## aqueous-phase reaction between HF and SiF(OH)(SiH3)2 forming SiF2(OH)(SiH3) and SiH4, 1 M in pure H2O, no dissociation, no explicit solvent waters
PBE0-D3(BJ)/SMD//B3LYP-D4 results
remark: checked against only a few measurements; the continuum hydrates HF too weakly
ΔrG(25 °C): -139.0 kJ/mol

## the aqueous reaction H2O + GeH(OH)(GeH3)2 → GeH4 + GeH(OH)2(GeH3), undissociated molecules at 1 mol/L in pure water, no explicit solvent
ωB97M-V/SMD//B3LYP-D4 results
remark: checked against only a few measurements
ΔrG(25 °C): -18.9 kJ/mol
reaction electronic energy: -0.6 kJ/mol